According to r2SCAN, orthorhombic MnNiSi (Pnma, no. 62) has a compression modulus of 156 GPa.